Simulation summary

Within DFT (PBE), a sheet of LaTe3 (biaxial in-plane strain ε = -1%) is found to have a mean in-plane 2D stress (positive = tensile) of -1.800 N/m. ordered AlP0.5Sb0.5 (R3m, #160) (+1% equibiaxial strain in (0001)) was studied in AM05, where its theoretical direct band gap equals 0.371 eV.